Calculated properties

r²SCAN run on rock-salt SnS, in the unit cell of SnSe finished: bulk modulus = 37 GPa; vs measured: unstrained SnS (alpha): bulk modulus 36.6 GPa
PBE run on Mn3InN [Pm-3m, cubic] finished: formation energy = -0.1 eV per atom